thermal ALD of CoSi2 on Si-terminated CoSi2(111) from Co2(CO)8, then SiH4, then H2, doses: 10 Pa for 2 s then 100 Pa for 10 s then 100 Pa for 10 s, with 5 s purges
functional: a mean-field microkinetic model on RPBE//rev-vdW-DF2 (worse than guessing on published processes)
remark: this model missed its lab check; growth from the precursor alone may be false; the model has no sink for the precursor's carbon, so any that stays limits growth; self-limited growth
net Co GPC at 300 °C: 3.7 atoms/nm²
net Si GPC at 300 °C: 6.2 atoms/nm²

thermal atomic layer deposition of Co on Co(0001) with Co[MeC(NMe)2]2 as precursor and H$_2$O as co-reactant, doses: 10 Pa for 2 s then 100 Pa for 10 s, with 5 s purges, Me-amd: N,N'-dimethylacetamidinate
functional: a mean-field microkinetic model on optB88-vdW//rev-vdW-DF2 (worse than guessing on published processes)
remark: this model missed its lab check; the model has no sink for the precursor's carbon, so any that stays limits growth; saturation is unsure, as dense layers rebuild the surface; self-limited growth, with solid C favoured
net Co GPC at 300 °C: 0.98 atoms/nm²

thermal ALD of CoAl on Al/Co-terminated CoAl(110) from Co(iPr-dad)2, then AlCl3, then H2, doses: 10 Pa for 2 s then 100 Pa for 10 s then 100 Pa for 10 s, with 5 s purges, iPr-dad: 1,4-diisopropyl-1,4-diazabutadiene
functional: a mean-field microkinetic model on r²SCAN+rVV10//rev-vdW-DF2 (worse than guessing on published processes)
remark: this model missed its lab check; the model has no sink for the precursor's carbon, so any that stays limits growth; the slab's lower magnetic state isn't used; self-limited growth, off the film's composition, with solid AlN favoured
net Co GPC at 400 °C: 0.32 atoms/nm²